Simulation summary

Compound	Space group	System	Method	Remark	Result
splitting of adsorbed CH2CH into adsorbed CH2C and one hydrogen adatom on the silicon-terminated (210) face of HfSi (axis lengths b < c < a)	-	-	harmonic transition-state theory on RPBE//rev-vdW-DF2	-	log₁₀ of the forward rate constant k_f (s⁻¹) at 200 °C 4.8; log₁₀ of the forward rate constant k_f (s⁻¹) at 300 °C 6.3; log₁₀ of the forward rate constant k_f (s⁻¹) at 400 °C 7.4; log10 of the reverse reaction rate per site in s⁻¹ at unit coverages and 300 °C 7.8
W–O bond cleavage in WO2(OH)-OWO2OH (a cluster model of WO3) by H3PO4 in aqueous solution	-	4 further explicit waters, etchant at 1 mol/L, a path on which the metal first binds the new group	ωB97M-V/SMD//B3LYP-D4	this method missed its lab check; includes the metal's uptake of water; the metal may hold too few waters; forms with a further bridge, which can be much lower, were left out	E_el(TS4, W–O cleavage) − E_el(separated reactants) -102.7 kJ mol⁻¹; electronic energy ΔE of the product complex referenced to the free reactants -114.0 kJ mol⁻¹
reaction Co(iPr-amd)2* → Co(CH3CH(CH3)NC(CH3)NC(CH3)CH3)(iPr-amd)* + H* on Co/Si-terminated CoSi(100) precovered with 3.8 I per nm²	-	1.56 nm² cell, iPr-amd: N,N'-diisopropylacetamidinate	RPBE//rev-vdW-DF2	the program warned about an electronic state; the search may have missed a lower arrangement of the layer; may be bound too weakly, as this method favours another spin; the reactant is unbound in this method, so this means little	barrier height from the adsorbed reactant to the transition state 1.62 eV
the product complex of the gas-phase reaction Hf(MeCp)2(CH3)2 + SiH(NH2)3 → HfH(MeCp)(CH3)2 + Si(NH2)3(cyclo[C(CH3)CHCHCHCH])	-	singlet; second reactant: a molecular model of a hydride on nitride; surface modeled: silicon nitride	PBE0-D3(BJ)//ωB97X-D3(BJ)	not checked against measurements	relative enthalpy at 298 K (vs. separated reactants) 89.4 kJ mol⁻¹
a-InGaZnO4 with 6.9 surface OH sites per nm²	-	gain peak (mostly the Si-H stretch of SiH2 bonded to two O) in the infrared difference spectrum (after less before, reacting groups only, field normal to the surface, 20 cm-1 line width) of the step O-SiH2(NHtBu)* + H2O → O-SiH2(OH)* + tBuNH2 (earlier: SiH2(NHtBu)2 binds at O-H and loses NHtBu as tBuNH2), 1.2 nm² cell	r²SCAN+rVV10	such values missed their lab check in r2SCAN+rVV10; one small patch, and a learned potential made the glass; the product may have lower forms	harmonic frequency 2213 cm^-1
the reaction CH3CH* → CH2CH* + H* on Al-terminated NiAl(100)	-	-	optB88-vdW//rev-vdW-DF2	the same calculation in rev-vdW-DF2 missed its lab check	barrier height from the adsorbed reactant to the transition state 0.98 eV
rock-salt MgO	-	Ga_{Mg}-Ga_{Mg} associate, in its lowest form at each charge	hybrid DFT (HSE06)	not checked against measurements	lowest principal value of the force dipole tensor at defect charge q = 0 (positive when it dilates the crystal) 11.1 eV; P_2 (q = 0), elastic dipole tensor eigenvalue with P_1 ≤ P_2 ≤ P_3 (positive for expansion) 13.1 eV; largest principal value of the elastic dipole tensor in charge state 0 (positive for lattice expansion) 14.7 eV
fluorinated anatase TiO2(001), with 4.7 terminal F per nm², after adsorbing 1.6 HF per nm²	-	1.28 nm² cell	r²SCAN+rVV10	a rebuilt layer, which a real surface needn't reach	valence band maximum of the slab's upper half relative to vacuum -8.29 eV; CBM of the slab's upper half vs. vacuum -5.50 eV
a-Si3N4 with 4.3 NH2/nm² and 4.3 NH/nm²	-	etch step (*N)SiF3 + HF(g) + NH3(g) → *NH + NH3(g) + SiF4(g) (HF breaking the last Si-N back bond, with NH3 as the proton's relay; once the site has reacted with 2 HF), at the Si that starts bonded to F at 1.58, F at 1.58, F at 1.58 and N at 1.67 Å, whose 1.67 Å bond breaks, 1.16 nm² cell	r²SCAN+rVV10	its edge-sharing tetrahedra may be unusually reactive; one patch of a glass that a learned potential made; one site of one small amorphous model; the surface is metastable, as it has a lower form	E_HOMO − E_vac of the slab (after the step, any gaseous product desorbed) -4.45 eV; slab LUMO energy vs. vacuum after reaction, with any gas-phase product removed -0.77 eV; change in outward dipole moment per cell after the reaction step and removal of any gaseous product, relative to the surface before the step 0.44 e Å
aqueous [Ce(C2H7O7P2)(H2O)7]³⁺	-	tricapped trigonal prismatic, singlet, ligand bound by 2 phosphoryl O, protonated at alcohol O and phosphoryl O ×3; ligand, in any protonation state: 1-hydroxyethane-1,1-diphosphonate	B3LYP-D4/C-PCM with no outer waters	-	d_min(Ce–Ophosphoryl) 2.228 Å; longest Ce–O(phosphoryl) bond length 2.350 Å; shortest Ce–OH2 bond length 2.453 Å; maximum Ce–O(water) bond length 2.525 Å
amorphous In-Ga-Zn-O (In:Ga:Zn = 3:1:1)	-	O atom (neighbours Zn at 1.93 Å (which has 4 O), In at 2.10 Å (5 O), In at 2.18 Å (6 O), In at 2.22 Å (6 O)), defect-free, quenched sample 5, 1 eV broadening, energy scale calibrated to ZnO's measured peak	r²SCAN with half a core hole	not checked against measurements; a learned potential made the glass	O K-edge absorption cross section at the 1st of 4 peaks 1.10 Mb; O K-edge absorption cross section at the 2nd of 4 peaks 0.92 Mb; σ_abs at the 3rd of 4 O K-edge peaks 0.93 Mb; O K-edge NEXAFS peak height (absolute cross section, 4th of 4 peaks) 0.79 Mb
vanadium nitride VN	P-6m2	Mn impurity, rich limits set by the pure elements or spontaneous vacancies, ignoring other compounds	DFT (r2SCAN)	this method missed its lab check; this route is in doubt	equilibrium activation energy for diffusion by the N vacancy mechanism, relative to its most stable site (V-rich limit) 6.64 eV; equilibrium activation energy Q for diffusion via N vacancies in the N-rich limit, measured from its lowest-energy site 14.77 eV
gaseous SeH(OSiMe3)	-	name: hydrido(trimethylsiloxo)selenium	CCSD(T)//ωB97X-D3(BJ)	not checked against measurements	first vertical ionization energy 8.89 eV; adiabatic ionization energy 8.33 eV; adiabatic EA 0.97 eV; vertical photodetachment energy of the anion 2.77 eV
Si2H6 adsorbed on Si-terminated C54-TiSi2(111) precovered with 3.9 (Cp) per nm²	-	1.82 nm² cell	optB88-vdW//rev-vdW-DF2	the same calculation in rev-vdW-DF2 missed its lab check on clean surfaces; the layer has a lower arrangement that the search missed	ΔE_ads (negative for stable adsorption) -0.47 eV
OH⁻ attack on a HfF3-OHf(OH)3 cluster representing HfO2 with Hf–O bond rupture in aqueous medium	-	3 further explicit waters, etchant at 1 mol/L, hydrolysis	LC-ωPBE-D3(BJ)/SMD//B3LYP-D4	this method missed its lab check; the metal has fewer neighbors than in many solids, so may react far more easily than its film; the metal may hold too few waters; ωB97M-V's barriers on metals are below measured ones; forms with a further bridge, which can be much lower, were left out	free energy of activation ΔG_act (25 °C, max. rise from reactants or any prior minimum) 69.7 kJ mol⁻¹; log10 of the per-bond transition state theory rate in s⁻¹ at 25 °C in 1 M etchant 0.6
solid Ni(C7H18P2)2 (C7H18P2 has SMILES CP(C)CCCP(C)C)	-	molecular crystal, space group C2/c, 2 formula units per primitive cell	r²SCAN+rVV10//rev-vdW-DF2	the same calculation in rev-vdW-DF2 missed its lab check on differences between like compounds	electronic sublimation energy (no vibrational corrections) 119.8 kJ mol⁻¹; ΔH_subl at 298 K (est., static energy less 2RT) 114.8 kJ mol⁻¹
gas-phase protolysis Co(acac)2 + HN(CH3)2 → Co(N(CH3)2)(acac) + Hacac	-	Hacac: acetylacetone (enol), acac: acetylacetonate	ωB97X-D3(BJ)	-	r(H–O) for the bond formed in the second product 1.01 Å; Mayer bond order of the second product's new hydrogen–oxygen bond 0.86
gaseous BCl2(OSiMe3)	-	name: dichloro(trimethylsiloxy)borane	CCSD(T)//ωB97X-D3(BJ)	not checked against measurements	first vertical ionization energy 10.93 eV; adiabatic ionization energy 9.81 eV
interface-adjacent O vacancy for o-HfO2(100) on a-SiO2	-	4.4 Å into the amorphous SiO2 from interface 1, at a site bonded to 2 Si	TASK	one site in one model; not converged with the cell's size; the same calculation in HSE06 missed its lab check	E(+2/0) − E_v, orthorhombic HfO2 3.78 eV
cubic InP	F-43m	H_{i}-S_{P} associate, in its lowest form at each charge	DFT (r2SCAN)	-	relaxation volume ΔV_rel of the 0 charge state 5.7 Å3; slope of the defect formation energy versus biaxial strain in the (001) plane (tensile positive) for charge state 0 -22 meV/%; rate of change of the formation energy with uniaxial-stress tensile strain along [110], q = 0, lowest value over orientations -14 meV/%; strain derivative of the defect formation energy for uniaxial stress along [110] (tensile strain positive), charge state 0, maximum over defect orientations -8 meV/%
interstitial-type O defect near the boundary of non-crystalline HfO2 on non-crystalline In3GaZn2O8	-	1.0 Å into the amorphous HfO2 from interface 1, bonded to 1 In + 2 O at charge +2, bonded to 1 Hf + 1 In + 1 Zn at charge -2	TASK	one site in one model; a metastable level in HSE06; the same calculation in HSE06 missed its lab check	E_t − E_v (0/-1), a-In3GaZn2O8 0.66 eV
splitting of surface-bound SiClF3 into adsorbed SiF3 and one chlorine adatom on the silicon-terminated (112) face of tetragonal WSi2 precovered with 9.6 fluorine atoms per square nanometer	-	1.24 nm² cell	RPBE//rev-vdW-DF2	not checked against measurements; the surface itself rearranges; the layer rearranges into a higher form than its reference, and a lower one may exist; an adsorbed state may be short-lived; may include a further rebuilding of the surface	reaction energy at infinite separation of the adsorbed species 0.88 eV
O-vacancy defect near the interface between HfO2 and GaAs(110)	-	4.2 Å into the amorphous HfO2 from interface 1, the upper (110) face of GaAs against HfO2, at a site bonded to 4 Hf	TASK	one site in one model; one charge is only metastable; the glass itself may hold the carrier; includes a wider rearrangement of the stack; the same calculation in HSE06 missed its lab check	-1/-2 trap level above the GaAs valence band edge 1.86 eV
splitting of surface-bound SiH3Cl into adsorbed SiH2Cl and one hydrogen adatom on the silicon-terminated (10-12) face of NbSi2 precovered with 6.5 bromine atoms per square nanometer	-	1.53 nm² cell	RPBE//rev-vdW-DF2	not checked against measurements; the surface itself rearranges	reaction energy at infinite separation of the adsorbed species 0.66 eV
gaseous SiF3(OSiMe3)	-	name: trifluoro(trimethylsiloxy)silane	G0W0@ωB97X-D3(BJ)//ωB97X-D3(BJ)	not checked against measurements	binding energy of occupied level 16, counted from the highest, with levels of like energy grouped 20.3 eV; binding energy of occupied level 17, counted from the highest, with levels of like energy grouped 22.5 eV; binding energy of occupied level 18, counted from the highest, with levels of like energy grouped 23.5 eV; binding energy of occupied level 19, counted from the highest, with levels of like energy grouped 31.5 eV; binding energy of occupied level 20, counted from the highest, with levels of like energy grouped 37.7 eV; binding energy of occupied level 21, counted from the highest, with levels of like energy grouped 38.5 eV
RuAl	Pm-3m	Ga migration by the vacancy mechanism, on Ru's site, paired with a vacancy of Ru, rich limits set by the pure elements or spontaneous vacancies, ignoring other compounds	RPBE on r²SCAN geometries	the same calculation in r2SCAN missed its lab check; an upper bound; diffusion in real samples may be far faster	activation energy for diffusion including vacancy formation in the ruthenium-rich limit 3.63 eV; activation energy for diffusion including vacancy formation in the aluminum-rich limit 2.36 eV
interstitial O near the interface of Al2O3 on 4H-SiC(0001)	-	0.4 Å into the amorphous Al2O3 from interface 2, the C face, (000-1), of 4H-SiC against Al2O3, bonded to 1 C + 2 Si at charge +2, bonded to 1 Al + 1 C at charge -2	hybrid DFT (HSE06)	one site in one model; includes a wider rearrangement of the stack; involves a charge that breaks a bond of the interface's own; not converged with the cell's size; this method missed its lab check	ε(0/-2) − E_VBM, 4H-SiC 1.04 eV; 0/-2 transition level below the CBM of 4H-SiC 2.09 eV; E_t − E_v (0/-2), a-Al2O3 3.45 eV; E_CBM(a-Al2O3) − ε(0/-2) 1.99 eV
Sb2Te3	-	Te PKA, tetradymite structure, bonded to 3 Sb, 140-atom cell at 0 K, at r2SCAN+rVV10's lattice, kicked about 3° off [0001], 53° from pointing at a bonded neighbour, on a line that passes 2.3 Å from the Te atom 3.8 Å ahead, one trajectory after a recoil of 11.9 eV	r²SCAN molecular dynamics	-	time of maximum potential energy 318.9 fs; displacement of the primary knock-on atom from its lattice site at maximum potential energy 2.30 Å; d_min(Sb–Sb) reached in the cell 3.22 Å; closest approach between any antimony atom and any tellurium atom in the cell 2.52 Å; d_min(Te–Te) reached in the cell 2.77 Å
a single Ge adatom on monolayer WS2	-	-	HSE06+D3(BJ)//r²SCAN+rVV10	not checked against measurements	adsorption energy relative to the free atom (negative = bound) -1.278 eV
clean α-Al2O3(0001) surface	-	Cl atom (bonded to P; one of 3 alike) of intact adsorbed PCl3, coverage 0.73 per nm²	r²SCAN ΔSCF on r²SCAN+rVV10 geometries	not checked against measurements; at best metastable, as a reacted form is lower	initial-state component of the Cl 2p3/2 binding energy shift with respect to Cl bound to P in gaseous PCl3 0.84 eV
a regular Si-Si bond with added H and F near the interface of Si4O5N2 on Si(001)	-	1.0 Å into the Si from interface 1	hybrid DFT (HSE06)	one site in one model; one charge is only metastable; its rebonding leaves an atom further out short of a bond; the defect moves or rebonds away from this site; this method missed its lab check	E(+1/0) − E_V, with E_V of Si -0.56 eV
clean rutile SnO2(110) surface	-	etch step *SnCl2 + HCl(g) → *SnCl2-Cl + H (on 1 O) (HCl splitting its H-Cl bond; once the site has reacted with 2 HCl), 1.29 nm² cell	r²SCAN+rVV10	a surface atom is also pulled from its site; other bonds change too; sensitive to the slab's thickness; the product isn't quite the equation's	change in zero-point energy from the separated reactants to the product 0.14 eV